Calculated properties

non-crystalline In-Zn oxide of metal composition In:Zn = 1:1, O atom (bonded to 2 In and 2 Zn; 3.20 Å from the defect) at an O vacancy with one H 4.1 Å away (charge -1; as H on metal; the missing O was bonded to 2 In and 2 Zn; the metals nearest to the vacant site are Zn at 1.6 Å, In at 1.8 Å, In at 2.5 Å, In at 3.1 Å and Zn at 3.3 Å) by HSE06 on r2SCAN geometries (remark: such values missed their lab check; a learned potential made the glass; metals trap two of the electrons, and in HSE06 such forms are almost never as stable as charge +1) -> quadrupole coupling C_Q of ¹⁷O 1.70 MHz
hydroxylated α-Al2O3(0001), with 15.3 bridging OH per nm², surface O atom (bonded to H and 2 Al, and to Al of the adsorbate; donating 2 H bonds to O; level with the adsorbate-free surface's top heavy atom; one of 3 alike) beside intact adsorbed AlI3, coverage 0.73 per nm² by PBEsol ΔSCF on r2SCAN+rVV10 geometries (remark: its lab check passed, but had no case like this) -> core-level O 1s binding energy (from the vacuum level of the adsorbate-free surface, calibrated to one measured line) 536.26 eV, core-level O 1s binding-energy shift (relative to the substrate's own line) 1.91 eV
(101̄0) face of α-quartz SiO₂ carrying 7.6 vicinal silanol groups per nm², etch step (*O)SiF3 + HCl(g) → *OH + SiClF3(g) (HCl breaking the last Si-O back bond; once the site has reacted with 2 HF), supercell cross-section 1.31 nm² by r2SCAN+rVV10 -> zero-point correction to the activation barrier (from the adsorbed state) 0.05 eV, zero-point correction to the transition-state energy (relative to the separated reactants) 0.12 eV, zero-point correction to the adsorption energy before reaction 0.06 eV, zero-point correction to the reaction energy (from the separated reactants to the separated products) 0.11 eV
cubic NiSi₂ (Fm3̄m), point defect Al_Ni by PBEsol on r2SCAN geometries (remark: not checked against measurements) -> solution energy (against bulk Al and bulk Ni) 3.00 eV
a single W adatom at a close-packed step of V(110) by r2SCAN+rVV10 (remark: this method missed its lab check on metal adatoms; the adatom is metastable, as it's lower once it enters or rearranges the surface) -> adsorption energy at the step's foot, from the free atom (negative if bound) -7.023 eV
beta-Si3N4 (P63/m), B on Si's site next to C on Si's site, net spin 0 μB at charge -1 and 1 μB at charge -2 by DFT-r2SCAN (remark: the pair isn't bound at some charges; from an extrapolated curve; such values missed their lab check) -> relaxation energy (charge -2, from the geometry of charge -1) 2.23 eV, Huang Rhys factor (charge -2, from the geometry of charge -1) 48
solid Sm(diglyme)(hfac)3, ordered representation of a disordered molecular crystal, in space group P21/c, primitive cell containing 4 formula units by rev-vdW-DF2 -> mean Sm-O bond length 2.464 Å, shortest intermolecular C-H contact 2.70 Å, shortest intermolecular F-H contact 2.43 Å, shortest intermolecular F-C contact 3.07 Å
c-Si (Fd-3m) containing 1.5×10²¹ V atoms per cm³ on lattice sites (3.12 at.%), periodic charge-neutral doping, pristine r2SCAN lattice constants, SOC not included by HSE06 on r2SCAN geometries (remark: not checked against measurements; its carriers are neither clearly free nor bound; the valence band edge is ill-defined) -> mean energy of the minority-spin V d level in the valence band (above the valence band edge) -0.11 eV, bottom of the minority-spin V d level in the valence band (above the valence band edge) -0.12 eV, top of the minority-spin V d level in the valence band (above the valence band edge) -0.08 eV, filling of the minority-spin V d level in the valence band 55 %, share on V of the minority-spin V d level in the valence band 26 %
Ca-doped tetragonal (P42/nmc) Hf₀.₇₅Zr₀.₂₅O₂ with Ca on 6.25% of cation sites and compensating vacancies on 3.12% of O sites, zero external stress, random alloy modelled by one Hf₂₃Zr₇Ca₂O₆₂ SQS by r2SCAN+rVV10 (remark: the tetragonal cell is distorted, and is tetragonal only on average) -> mean Bader charge of Ca 1.60 e, mean Bader charge of Hf 2.73 e, mean Bader charge of Zr 2.69 e, mean Bader charge of O -1.37 e
CuAu-I ordered InGaAs₂, point defect As_Ga, μ_tot(q = +2) = 0 μB, μ_tot(q = +1) = 1 μB by DD-r2SCAN (remark: such values missed their lab check) -> relaxation energy (charge +2, from the geometry of charge +1) 0.17 eV, Huang Rhys factor (charge +2, from the geometry of charge +1) 9.5, effective phonon energy (charge +2, along the +2/+1 configuration coordinate) 17 meV, relaxation energy (charge +1, from the geometry of charge +2) 0.17 eV, Huang Rhys factor (charge +1, from the geometry of charge +2) 9.9, effective phonon energy (charge +1, along the +2/+1 configuration coordinate) 17 meV
4H-SiC (P63mc), Rh on Si's site, 4H polytype, charge -2, spin 3/2, on the hexagonal site of Si, about C3v symmetry, nucleus: Rh with 4 C at 2.07 to 2.09 Å, part of the defect and with the most spin by r2SCAN on HSE06 geometries (remark: transition-metal guests' couplings missed their lab check; the orbital term is left out, and may be large) -> isotropic ¹⁰³Rh hyperfine coupling a 23.9 MHz, axial ¹⁰³Rh hyperfine coupling b (A∥ = a + 2b) 0.42 MHz
cubic Co (Fm3̄m), under uniaxial tension along [111], all other stress components relaxed by DFT-PBEsol (remark: past the first instability in PBEsol) -> distance between the Co-Co neighbours that the load stretches most (at 27.5% tensile strain) 2.898 Å, distance between the Co-Co neighbours that the load stretches most (at 30% tensile strain) 2.941 Å, distance between the Co-Co neighbours that the load stretches most (at 32.5% tensile strain) 2.985 Å
vitreous GeSe₂, one CO2 molecule, at the transition state in the bottleneck of one simulation cell, centered 2.42 Å from the nearest atom of the unperturbed glass, shortest contact O···Se 2.83 Å by r2SCAN+rVV10 (remark: a learned potential made the glass) -> harmonic wavenumber of the guest with the glass held still (7th highest mode) 120 cm-1, harmonic wavenumber of the guest with the glass held still (8th highest mode) 100 cm-1
reaction AlH3(N(CH3)3)* → AlH3* + N(CH3)3* on Al-terminated D023-ZrAl3(110) by RPBE//rev-vdW-DF2 -> activation barrier from the adsorbed reactant 0.58 eV, energy of the transition state relative to the gas-phase reactant -0.32 eV
substitutional antimony on an tantalum site in a-Ta₅₀C₂₅N₂₅, averaged over sites by PBEsol on r2SCAN geometries (remark: not checked against measurements; a learned potential made the glass; some hops differ from the host atom's; only 1 site gave a value; sites were chosen for an easy hop of the host's atom) -> binding energy to a neighbouring Ta vacancy (positive if they attract) 0.39 eV, activation energy of the vacancy hop relative to Ta's own (barrier difference less binding) -1.00 eV
Rh(cyclo[C(CH2)CHCHCHCH]) adsorbed on Rh(100) by RPBE//rev-vdW-DF2 (remark: the same calculation in rev-vdW-DF2 missed its lab check; an adsorbate's ring lies on the surface, and has nearly left its metal) -> formation energy (against Rh(s), CH4(g) and H2(g)) 6.87 eV
reaction Hf(N(CH3)2)Cp(NH)* → HfCp(NH)* + N(CH3)2* on Hf/N-terminated HfN(100) by harmonic transition-state theory on RPBE//rev-vdW-DF2 -> log10 of the forward rate constant in s⁻¹ (200 °C) -0.5, log10 of the forward rate constant in s⁻¹ (300 °C) 1.9, log10 of the forward rate constant in s⁻¹ (400 °C) 3.6, log10 of the backward rate constant in s⁻¹ (300 °C, per site at unit coverages) 3.3
diffusion of the pair of substitutional Ti and a vacancy on Ni sites along the (110) twin boundary in MnP-type NiSi by RPBE (remark: not checked against measurements) -> migration barrier (along [001]) 2.10 eV, migration barrier (along [1-10]) 2.41 eV, migration barrier in the easiest direction minus the bulk's 0.05 eV, migration barrier in the easiest direction minus the bulk's, plus the segregation energy -1.14 eV
cubic GaAl₃P₄ (P4̄3m), point defect Co_Al, chemically ordered alloy by DFT-HSE06 (remark: less sure for a partly filled d or f shell; this method missed its lab check) -> transition level above valence band (0/-1) 0.36 eV, transition level below conduction band (0/-1) 1.94 eV
GaAs(110) with OH on every surface Ga and H on every surface As, one per atom, reaction O-H* + ZnEt2 → O-ZnEt* + C2H6 (first ligand exchange), periodic surface cell, 1.35 nm² by transition-state theory on rev-vdW-DF2//r2SCAN+rVV10 (remark: r2SCAN+rVV10 missed its lab check on barriers) -> log10 of the rate constant of crossing the barrier in s⁻¹ (from the adsorbed state, 300 °C) 6.1, log10 of the rate constant of crossing the barrier in s⁻¹ (from the adsorbed state, 400 °C) 7.0
amorphous In-Ga-Zn-O (In:Ga:Zn = 1:4:1), Zn atom (bonded to 4 O; to 5 O without the defect; 2.07 Å from the defect) at an O vacancy holding two H (charge 0; as two H on metals; the missing O was bonded to 1 In, 1 Ga and 1 Zn; nearest metals Ga at 1.7 Å, Zn at 2.1 Å, In at 2.3 Å, Ga at 3.3 Å and Ga at 3.7 Å) by DFT-r2SCAN (remark: such values missed their lab check; a learned potential made the glass; the sign means little, as η is near 1) -> quadrupole coupling C_Q of ⁶⁷Zn -7.7 MHz, field-gradient asymmetry η 0.99
gaseous Si(NMe2)2(OEt), name: bis(dimethylamido)(ethoxo)silicon by G0W0@ωB97X-D3(BJ)//ωB97X-D3(BJ) (remark: not checked against measurements) -> binding energy of occupied level 19 (counted from the highest, with levels of like energy grouped) 22.8 eV, binding energy of occupied level 20 (counted from the highest, with levels of like energy grouped) 24.0 eV, binding energy of occupied level 21 (counted from the highest, with levels of like energy grouped) 27.6 eV, binding energy of occupied level 22 (counted from the highest, with levels of like energy grouped) 30.7 eV
dissociation of MoBr₄* into MoBr₃* and Br* on the Si-terminated (112) surface of tetragonal MoSi₂ precovered with 6.5 Br atoms/nm², cell cross-section 1.24 nm^2 by harmonic transition-state theory on optB88-vdW//rev-vdW-DF2 (remark: the same calculation in rev-vdW-DF2 missed its lab check on clean surfaces' barriers; the layer has a lower arrangement that the search missed; the saddle has no imaginary mode on a rigid slab; the surface itself rearranges; the layer rearranges into a higher form than its reference, and a lower one may exist; getting through the layer probably has a higher barrier; may be too fast, as any rise to the separated fragments isn't counted) -> log10 of the reaction probability per collision from the gas (300 °C, if the layer doesn't block it) -17.3
clean Cu₂O(111), S atom (in CH3O3S; bonded to 3 O and C; accepting an H bond from O) of reacted MeSO3H (split into CH3O3S (on Cu) and H (on O)), adsorbate coverage of 0.81 per nm² by HSE06 ΔSCF on r2SCAN+rVV10 geometries (remark: not checked against measurements; another termination may be more stable; the surface is metastable, as it has a lower form; includes a rearrangement of the slab; other products may be lower; less sure, as electrons probably drifted into a level that the hole pulls down) -> core-level S 2p3/2 binding-energy shift (relative to S bonded to 3 O and C in gaseous MeSO3H) -1.66 eV